With PET-OMat-S (machine-learned potential), we obtain for Al5GaP6 [P31m] an energy of mixing from GaP and AlP in the P63mc structure of 0.892 meV/atom.